DFT-r2SCAN gives the complex formed by a vacancy on the N sublattice and Mg replacing Ga in wurtzite gallium nitride (charge +2, atom: Ga with 3 N at 1.87 Å, 2.3 Å from the defect) a ground-state Bader charge of Ga of 1.47 e and a change in Ga Bader charge relative to the perfect crystal of -0.14 e.